We ran HSE06+BSE on Pb2Nb2O7 (C2/m, No. 12) and found that its refractive index at 589 nm including excitonic effects is 2.400.
We ran HSE06+BSE on BaSiP2O8 (C2/m) (-2.4% biaxial strain in the (001) plane, other dimensions held) and found that its refractive index at 589 nm including excitonic effects is 1.730.
When CaGaNO (Pca2_1, No. 29) is calculated with HSE06+BSE, the refractive index at 589 nm including excitonic effects is 2.170.
When Pb2FeTaO6 (Pmm2, No. 25) (uniaxial strain ∥ [001]: +2%) is calculated with HSE06+BSE (remark: not the ground state), the refractive index at 589 nm including excitonic effects is 2.396.
When SiGe3N4O2 (P1, No. 1) (+4.5% (001) biaxial strain) is calculated with G0W0+BSE, the refractive index at 589 nm including excitonic effects is 1.926.
We ran HSE06+BSE on wurtzite MgTe (P6_3mc, No. 186) (uniaxial strain ∥ [11-20]: -1.5%) and found that its refractive index at 589 nm including excitonic effects is 2.776.
We ran HSE06+BSE on Cs3SO4H (P-43m) (+2% uniaxial strain along [111]) and found that its refractive index at 589 nm including excitonic effects is 1.768.
We ran HSE06+BSE on monoclinic ZnWO4 and found that its refractive index at 589 nm including excitonic effects is 2.352. As measured, ZnWO4 (P2/c) has a refractive index of 2.19 (single crystal, at 633 nm).